Computed values

r²SCAN+SOC run on Nb6C3N (R3), P_C center (site 1 of 3), 1/12 substitution finished: substitution energy E_sub = 1.11 eV
HSE06 run on AgCuHgSnS4 (I-4), Bi_Sn center, 1/4 substitution (remark: doubtful: it includes the strain energy of another functional's geometry) finished: substitution energy E_sub = 1.73 eV